Relaxed structures from a DFT study of AlH(CH3)2 adsorbed on Al-terminated RuAl(100) precovered with 2.5 Me-amd per nm²

They can include metastable forms and reference structures, such as a clean host or a free molecule. Learned potentials proposed many of the starting structures, and made any amorphous part.

A slab (Al73C18H43N8Ru54), relaxed in rev-vdW-DF2 with the first 72 atoms held:
196
Lattice="12.6974 0 0 0 12.6974 0 0 0 32.5" pbc="T T F"
Al 0 0 6
Al 4.233 0 6
Al 8.465 0 6
Al 2.116 2.116 6
Al 6.349 2.116 6
Al 10.581 2.116 6
Al 0 4.233 6
Al 4.233 4.233 6
Al 8.465 4.233 6
Al 2.116 6.349 6
Al 6.349 6.349 6
Al 10.581 6.349 6
Al 0 8.465 6
Al 4.233 8.465 6
Al 8.465 8.465 6
Al 2.116 10.581 6
Al 6.349 10.581 6
Al 10.581 10.581 6
Ru 2.116 0 7.496
Ru 6.349 0 7.496
Ru 10.581 0 7.496
Ru 0 2.116 7.496
Ru 4.233 2.116 7.496
Ru 8.465 2.116 7.496
Ru 2.116 4.233 7.496
Ru 6.349 4.233 7.496
Ru 10.581 4.233 7.496
Ru 0 6.349 7.496
Ru 4.233 6.349 7.496
Ru 8.465 6.349 7.496
Ru 2.116 8.465 7.496
Ru 6.349 8.465 7.496
Ru 10.581 8.465 7.496
Ru 0 10.581 7.496
Ru 4.233 10.581 7.496
Ru 8.465 10.581 7.496
Al 0 0 8.993
Al 4.233 0 8.993
Al 8.465 0 8.993
Al 2.116 2.116 8.993
Al 6.349 2.116 8.993
Al 10.581 2.116 8.993
Al 0 4.233 8.993
Al 4.233 4.233 8.993
Al 8.465 4.233 8.993
Al 2.116 6.349 8.993
Al 6.349 6.349 8.993
Al 10.581 6.349 8.993
Al 0 8.465 8.993
Al 4.233 8.465 8.993
Al 8.465 8.465 8.993
Al 2.116 10.581 8.993
Al 6.349 10.581 8.993
Al 10.581 10.581 8.993
Ru 2.116 0 10.489
Ru 6.349 0 10.489
Ru 10.581 0 10.489
Ru 0 2.116 10.489
Ru 4.233 2.116 10.489
Ru 8.465 2.116 10.489
Ru 2.116 4.233 10.489
Ru 6.349 4.233 10.489
Ru 10.581 4.233 10.489
Ru 0 6.349 10.489
Ru 4.233 6.349 10.489
Ru 8.465 6.349 10.489
Ru 2.116 8.465 10.489
Ru 6.349 8.465 10.489
Ru 10.581 8.465 10.489
Ru 0 10.581 10.489
Ru 4.233 10.581 10.489
Ru 8.465 10.581 10.489
Al 2.116 2.116 11.944
Al 8.465 8.465 11.944
Al 8.463 0.01 11.957
Al 6.364 2.105 11.981
Al 10.566 2.128 11.981
Al 4.23 4.245 11.958
Al 8.467 4.222 11.957
Al 12.688 4.235 11.963
Al 6.351 6.337 11.959
Al 10.59 6.346 11.963
Al 2.114 6.359 11.957
Al 0.015 8.453 11.981
Al 4.217 8.476 11.981
Al 2.118 10.571 11.957
Al 6.34 10.584 11.963
Al 10.579 10.593 11.958
Al 0.002 12.685 11.958
Al 4.241 12.695 11.963
Ru 2.147 0.004 13.503
Ru 10.586 0.029 13.533
Ru 4.244 2.11 13.493
Ru 12.686 2.124 13.493
Ru 2.084 4.229 13.504
Ru 6.343 4.203 13.535
Ru 10.599 4.253 13.529
Ru 12.68 6.329 13.529
Ru 4.237 6.379 13.535
Ru 8.496 6.352 13.504
Ru 6.337 8.472 13.494
Ru 10.593 8.458 13.493
Ru 4.25 10.601 13.527
Ru 8.433 10.578 13.503
Ru 12.692 10.552 13.534
Ru 6.331 12.679 13.527
Ru 8.464 2.116 13.568
Ru 2.116 8.464 13.568
Al 0.024 0.002 14.734
Al 2.116 2.116 14.728
Al 4.207 4.231 14.735
Al 8.485 4.241 14.727
Al 2.096 6.34 14.728
Al 6.373 6.35 14.735
Al 8.465 8.465 14.728
Al 2.136 10.59 14.725
Al 10.556 10.58 14.734
Al 8.445 12.689 14.726
Al 4.272 0.03 14.93
Al 6.316 2.057 14.936
Al 10.613 2.175 14.933
Al 12.659 4.201 14.935
Al 10.621 6.38 14.932
Al 12.666 8.406 14.934
Al 4.265 8.525 14.935
Al 6.31 10.551 14.929
N 4.365 0.311 16.884
N 6.02 1.974 16.895
N 10.905 2.252 16.889
N 12.56 3.917 16.889
N 10.718 6.66 16.886
N 12.37 8.327 16.892
N 4.558 8.609 16.895
N 6.211 10.275 16.884
H 9.206 1.067 17.125
H 7.712 3.17 17.128
H 9.679 4.869 17.13
H 0.902 5.707 17.143
H 2.862 7.42 17.129
H 1.364 9.523 17.127
H 3.311 11.226 17.124
H 7.251 12.066 17.125
C 5.072 1.256 17.519
C 11.849 2.97 17.518
C 11.425 7.607 17.517
C 5.5 9.333 17.519
C 10.115 1.319 17.693
C 6.81 2.905 17.701
C 0.717 4.779 17.707
C 9.857 5.798 17.695
C 3.765 7.681 17.702
C 0.46 9.259 17.698
C 7.073 11.138 17.691
C 3.495 12.153 17.69
H 10.645 0.368 17.893
H 6.275 3.85 17.916
H 1.7 4.323 17.934
H 8.87 6.252 17.905
H 4.297 6.735 17.916
H 12.623 10.205 17.909
H 8.06 10.683 17.902
H 2.511 12.616 17.898
H 6.608 11.429 18.648
H 3.955 11.86 18.649
H 9.791 1.754 18.653
H 7.147 2.463 18.654
H 0.239 5.068 18.658
H 10.322 5.508 18.652
H 3.429 8.124 18.655
H 0.794 8.819 18.653
C 4.768 1.538 18.977
C 12.147 2.673 18.974
C 11.122 7.902 18.973
C 5.803 9.051 18.978
H 3.708 1.358 19.195
H 11.978 1.614 19.198
H 4.99 2.58 19.234
H 0.49 2.908 19.224
H 10.077 7.672 19.212
H 5.587 8.008 19.232
H 11.298 8.959 19.203
H 6.861 9.24 19.197
H 5.358 0.896 19.652
H 11.505 3.26 19.652
H 11.755 7.308 19.654
H 5.207 9.688 19.653
H 12.003 5.391 21.097
H 1.83 3.346 21.688
C 12.052 5.107 22.161
H 11.286 4.325 22.302
Al 1.137 4.428 22.646
H 11.742 5.978 22.758
H 3.134 5.053 24.167
C 2.044 4.968 24.302
H 1.674 5.923 24.704
H 1.891 4.208 25.088

A slab (Al73C18H43N8Ru54), relaxed in rev-vdW-DF2 with the first 72 atoms held:
196
Lattice="12.6974 0 0 0 12.6974 0 0 0 32.5" pbc="T T F"
Al 0 0 6
Al 4.233 0 6
Al 8.465 0 6
Al 2.116 2.116 6
Al 6.349 2.116 6
Al 10.581 2.116 6
Al 0 4.233 6
Al 4.233 4.233 6
Al 8.465 4.233 6
Al 2.116 6.349 6
Al 6.349 6.349 6
Al 10.581 6.349 6
Al 0 8.465 6
Al 4.233 8.465 6
Al 8.465 8.465 6
Al 2.116 10.581 6
Al 6.349 10.581 6
Al 10.581 10.581 6
Ru 2.116 0 7.496
Ru 6.349 0 7.496
Ru 10.581 0 7.496
Ru 0 2.116 7.496
Ru 4.233 2.116 7.496
Ru 8.465 2.116 7.496
Ru 2.116 4.233 7.496
Ru 6.349 4.233 7.496
Ru 10.581 4.233 7.496
Ru 0 6.349 7.496
Ru 4.233 6.349 7.496
Ru 8.465 6.349 7.496
Ru 2.116 8.465 7.496
Ru 6.349 8.465 7.496
Ru 10.581 8.465 7.496
Ru 0 10.581 7.496
Ru 4.233 10.581 7.496
Ru 8.465 10.581 7.496
Al 0 0 8.993
Al 4.233 0 8.993
Al 8.465 0 8.993
Al 2.116 2.116 8.993
Al 6.349 2.116 8.993
Al 10.581 2.116 8.993
Al 0 4.233 8.993
Al 4.233 4.233 8.993
Al 8.465 4.233 8.993
Al 2.116 6.349 8.993
Al 6.349 6.349 8.993
Al 10.581 6.349 8.993
Al 0 8.465 8.993
Al 4.233 8.465 8.993
Al 8.465 8.465 8.993
Al 2.116 10.581 8.993
Al 6.349 10.581 8.993
Al 10.581 10.581 8.993
Ru 2.116 0 10.489
Ru 6.349 0 10.489
Ru 10.581 0 10.489
Ru 0 2.116 10.489
Ru 4.233 2.116 10.489
Ru 8.465 2.116 10.489
Ru 2.116 4.233 10.489
Ru 6.349 4.233 10.489
Ru 10.581 4.233 10.489
Ru 0 6.349 10.489
Ru 4.233 6.349 10.489
Ru 8.465 6.349 10.489
Ru 2.116 8.465 10.489
Ru 6.349 8.465 10.489
Ru 10.581 8.465 10.489
Ru 0 10.581 10.489
Ru 4.233 10.581 10.489
Ru 8.465 10.581 10.489
Al 2.116 2.117 11.944
Al 8.465 8.465 11.944
Al 8.463 0.01 11.957
Al 6.364 2.105 11.981
Al 10.565 2.127 11.981
Al 4.23 4.245 11.959
Al 8.467 4.222 11.957
Al 12.688 4.235 11.963
Al 6.351 6.336 11.959
Al 10.59 6.346 11.963
Al 2.115 6.359 11.958
Al 0.016 8.454 11.982
Al 4.217 8.476 11.982
Al 2.118 10.57 11.958
Al 6.34 10.584 11.963
Al 10.579 10.593 11.959
Al 0.002 12.685 11.959
Al 4.242 12.694 11.964
Ru 2.148 0.004 13.504
Ru 10.587 0.031 13.537
Ru 4.244 2.109 13.494
Ru 12.685 2.124 13.495
Ru 2.084 4.229 13.505
Ru 6.343 4.202 13.536
Ru 10.599 4.252 13.528
Ru 12.679 6.33 13.528
Ru 4.238 6.381 13.537
Ru 8.497 6.353 13.505
Ru 6.336 8.473 13.494
Ru 10.594 8.457 13.496
Ru 12.692 10.549 13.538
Ru 4.251 10.6 13.53
Ru 8.433 10.578 13.504
Ru 6.331 12.679 13.53
Ru 8.464 2.116 13.569
Ru 2.116 8.465 13.572
Al 0.026 0 14.736
Al 2.116 2.116 14.728
Al 4.206 4.232 14.735
Al 8.485 4.241 14.725
Al 2.096 6.34 14.727
Al 6.374 6.35 14.735
Al 8.464 8.465 14.728
Al 2.136 10.591 14.726
Al 10.556 10.58 14.736
Al 8.445 12.688 14.727
Al 4.27 0.031 14.932
Al 6.315 2.058 14.941
Al 10.613 2.176 14.938
Al 12.659 4.202 14.933
Al 10.619 6.378 14.932
Al 12.664 8.404 14.942
Al 4.267 8.525 14.944
Al 6.312 10.552 14.932
N 4.364 0.305 16.885
N 6.01 1.982 16.899
N 10.9 2.265 16.895
N 12.561 3.928 16.887
N 10.71 6.65 16.885
N 12.369 8.313 16.901
N 4.58 8.6 16.901
N 6.222 10.28 16.884
H 9.21 1.064 17.124
H 7.669 3.226 17.123
H 9.622 4.885 17.102
H 0.941 5.699 17.113
H 2.928 7.349 17.142
H 1.359 9.518 17.13
H 3.288 11.23 17.106
H 7.266 12.072 17.104
C 5.073 1.249 17.523
C 11.84 2.991 17.522
C 11.426 7.588 17.524
C 5.521 9.33 17.522
C 10.105 1.34 17.702
C 6.786 2.923 17.707
C 0.724 4.79 17.696
C 9.839 5.793 17.687
C 3.821 7.647 17.712
C 0.47 9.233 17.713
C 7.075 11.157 17.687
C 3.504 12.137 17.691
H 10.643 0.401 17.934
H 6.227 3.847 17.948
H 1.693 4.318 17.945
H 8.87 6.27 17.928
H 4.388 6.722 17.931
H 8.055 10.703 17.926
H 2.535 12.608 17.944
H 12.628 10.167 17.959
H 9.758 1.792 18.646
H 7.154 2.476 18.646
H 0.239 5.117 18.632
H 10.315 5.463 18.627
H 0.827 8.772 18.649
H 6.592 11.471 18.628
H 3.991 11.807 18.626
H 3.473 8.083 18.664
C 4.773 1.518 18.985
C 12.122 2.719 18.987
C 11.131 7.854 18.989
C 5.832 9.041 18.978
H 3.717 1.324 19.206
H 11.941 1.667 19.233
H 4.989 2.559 19.25
H 0.466 2.951 19.235
H 10.071 7.674 19.206
H 5.719 7.972 19.195
H 6.858 9.329 19.23
H 11.359 8.89 19.261
H 11.479 3.325 19.649
H 5.373 0.875 19.651
H 11.721 7.199 19.653
H 5.159 9.587 19.661
H 7.959 6.83 20.757
H 6.641 7.463 21.737
C 7.64 7.001 21.8
H 9.086 9.675 22.19
H 7.524 6.016 22.277
Al 8.9 8.181 22.74
H 10.844 7.023 23.943
C 9.943 7.564 24.283
H 9.379 6.857 24.912
H 10.292 8.389 24.922
